When ordered LuGa0.5Al0.5O3 (Ibca) is calculated with HSE06, the formation enthalpy is -3.11 eV atom⁻¹.

We ran r2SCAN on PdPS (Cmc2_1) and found that its formation enthalpy is -0.48 eV atom⁻¹.

When B5PS4 (P3m1) is calculated with HSE06, the formation enthalpy is -0.44 eV atom⁻¹.

We ran r2SCAN+rVV10 on CsKSnI6 (Cm) and found that its formation enthalpy is -1.02 eV atom⁻¹.